Computed values

| Crystal | Symmetry | Case | Functional | Remark | Result |
|---|---|---|---|---|---|
| clean AlN(10-10) surface | - | O atom (in C5H2F5O2; bonded to H and C, and to Al of the surface; donating an H bond to O) of reacted hexafluoroacetylacetone (enol) (split into C5H2F5O2 (on Al and N) and F (on Al)), surface coverage 1.08 nm⁻² | r2SCAN ΔSCF on r2SCAN+rVV10 geometries | its lab check passed, but had no case like this; other products may be lower | O 1s BE (vs. E_vac of the adsorbate-free surface, one-point calibration to experiment) 539.41 eV |
| non-crystalline Ga2O3 | - | Ga atom (bonded to 4 O; 3.27 Å from the defect) at an O vacancy holding two H (charge +2; as one H on metal and a hydroxyl; the missing O was bonded to 3 Ga; nearest metals Ga at 1.8 Å, Ga at 1.9 Å, Ga at 2.3 Å, Ga at 3.0 Å and Ga at 3.7 Å) | HSE06 on r2SCAN geometries | such values missed their lab check; a learned potential made the glass | C_Q (e²qQ/h) of ⁷¹Ga 12.4 MHz |
| In on Si's site with added H near the interface of Si4O5N2 on Si(001) | - | 3.4 Å into the Si from interface 1 | HSE06 | one site in one model; not checked against measurements | binding energy Eb referenced to an isolated H atom, positive for a bound state, with the defect charge unchanged at 0 2.62 eV; dissociation energy to release a free H atom with the Fermi level at the VBM of Si (positive if bound) 2.62 eV; Eb vs. free H atom (EF at Si midgap, positive if bound) 2.16 eV; binding energy relative to an isolated H atom with the Fermi level at the Si conduction band minimum (positive = bound) 1.60 eV |
| H in place of one Rh atom 1.8 Å below the Rh(100) surface | - | H sits at the side of the vacancy, whose formation is included | BEEF-vdW on rescaled rev-vdW-DF2 geometries | the same calculation in rev-vdW-DF2 missed its lab check on pure metals | substitution energy of H for Rh, H from gaseous ½ H2, Rh returned to solid Rh 1.24 eV; energy change on moving the impurity to this site from an equivalent site 3.7 Å below the surface -0.67 eV |
| aqueous cleavage of the Si-O bond of SiF-O at a corner of the prism Si6O9, on the edge between its two triangles, whose other corners bear H (a cluster model of SiO2) by F⁻ | - | with 3 extra explicit water molecules and 1 M etchant, via an associative route other than the lowest route identified | ωB97M-V/SMD//B3LYP-D4 | this method missed its lab check | activation free energy at 25 °C (largest rise from the reactants or any earlier minimum) 58.0 kJ mol⁻¹ |
| chlorinated (-111) facet of m-HfO2 carrying 9.2 Cl per square nanometre | - | ligand transfer Cl* + Si(CH3)3(NMe2) → NMe2* + SiCl(CH3)3, which hands NMe2 to a top Hf atom (originally bonded to 4 O and 3 Cl), simulation cell with a 1.31 nm² cross-section parallel to the surface | RPBE//r2SCAN+rVV10 | r2SCAN+rVV10 missed its lab check on barriers; a higher saddle may lie on the way; includes the strain of a crowded layer | ΔE‡ relative to the adsorbed state 2.95 eV; transition-state energy relative to the separated reactants 3.24 eV; overall barrier including desorption (largest rise from any state to a later one) 3.24 eV |
| Si | - | arsenic–tellurium complex (AsSi–TeSi), total magnetic moment 1 μB for q = +2 and 0 μB for q = +1 | r2SCAN | it has rearranged away from the named sites; the pair isn't bound at some charges; one charge would lose its carrier to a band; from an extrapolated curve; such values missed their lab check | lattice relaxation energy in charge state +2, starting from the relaxed structure of charge state +1 0.38 eV |
| alpha-quartz O2Si | - | sulfur–lithium complex (S(O)–Li(i)), total magnetic moment 1 μB for q = 0 and 0 μB for q = -1 | HISS | one charge is never the lowest (negative U) | generalized coordinate change ΔQ, charge states 0/-1 5.79 amu^½ Å; peak atomic displacement for the 0/-1 charge-state pair 0.44 Å |
| amorphous Ta2O5 with 4.7 OH groups/nm² | - | C atom (in C2H6AlO; bonded to 3 H and C) of the adsorbed product of the step O-AlEt2* + H2O → O-AlEt(OH)* + C2H6 (earlier: AlEt3 monomer binds at O-H and loses Et as C2H6), surface coverage 0.79 nm⁻² | HSE06 ΔSCF on r2SCAN+rVV10 geometries | its lab check passed, but had no case like this; one small patch, and a learned potential made the glass; the surface is metastable, as it has a lower form; the product may have lower forms | C 1s BE (vs. E_vac of the adsorbate-free surface, one-point calibration to experiment) 289.13 eV |
| the reaction Cu(P(CH3)3)(acac)* → Cu(acac)* + P(CH3)3* on Al-terminated θ-CuAl2(001) precovered with 5.5 C2H5 per nm² | - | 1.83 nm² cell, acac: acetylacetonate | r2SCAN+rVV10//rev-vdW-DF2 | the same calculation in rev-vdW-DF2 missed its lab check on clean surfaces' barriers; the surface itself rearranges; an adsorbed state may be short-lived; it may split as it lands; the layer rearranges into a higher form than its reference, and a lower one may exist; a lower path, on which other bonds change too, may exist | ETS − EIS, with the adsorbed reactant as initial state 0.12 eV |
| Ni(CH2CHCH2)2 adsorbed on Ni-terminated δ-Ni2Si(100) (axes b < a < c) | - | - | detailed balance with unit sticking on RPBE//rev-vdW-DF2 | the same calculation in rev-vdW-DF2 missed its lab check on binding energies | log10 k_des (s⁻¹) at 200 °C 3.8; log10 k_des (s⁻¹) at 300 °C 6.3; log10 k_des (s⁻¹) at 400 °C 8.0 |
| 4H-CSi | P63mc | magnesium–vacancy complex (MgSi–VSi), Si_k–Si_k site pair, M(q = 0) = 0 μ_B, M(q = -1) = 1 μ_B, with the q = 0 state metastable | HSE06 | the same atoms are lower as another defect; may be a broken-symmetry spin state; such values missed their lab check | emission linewidth at 0 K for electron capture by the 0 charge state 0.40 eV |
| CH3 on the (110) surface of molybdenum precovered with 10.7 oxygen atoms per nm² | - | 1.12 nm² of surface per periodic cell | rev-vdW-DF2 | the layer has a lower arrangement that the search missed | net charge of the adsorbed species by Bader analysis -0.36 e; work function change upon adsorption, ΔΦ -0.18 eV; highest harmonic wavenumber of the adsorbate 2919 1/cm |
| lone Co ad-atom directly on NiAl(110), with no layer in between | - | - | transition-state theory on r2SCAN+rVV10 | this method missed its lab check on barriers | k_hop per path along the easiest direction (T = 25 °C) 4800 s⁻¹; k_hop per path along the easiest direction (T = 100 °C) 290000 s⁻¹; k_hop per path along the easiest direction (T = 250 °C) 3e+07 s⁻¹; k_hop per path along the easiest direction (T = 400 °C) 4.1e+08 s⁻¹ |
| the reaction CCHCHCO* → CHCHC* + CO* on Ir(100) | - | - | rev-vdW-DF2 | - | length of the breaking C-C bond at the TS 1.65 Å; abs(ν_imag) at the TS, rigid slab 201 1/cm; net atomic Bader charges summed over the adsorbate in the transition state -0.48 e; zero-point energy correction to the forward activation energy -0.06 eV |
| amorphous indium gallium oxide with an atomic In:Ga ratio of 1:5 | - | Ga atom (with a share of the trapped electrons; neighbours O at 1.85, 1.89 and 1.95 Å; nearest metal In at 2.53 Å; 4.82 Å from the defect) at interstitial H (charge -1; as a hydroxyl; nearest metals Ga at 2.2 Å, Ga at 2.4 Å, In at 2.7 Å, In at 3.0 Å and Ga at 3.2 Å) | r2SCAN ΔSCF | not checked against measurements; a learned potential made the glass; metals trap two of the electrons, and in HSE06 such forms are almost never as stable as charge +1; includes a lasting rearrangement of the glass; without the cell's charged background, about 0.2 eV higher per unit of positive charge | Ga 2p BE shift vs. mean Ga BE of the defect-free film -0.34 eV |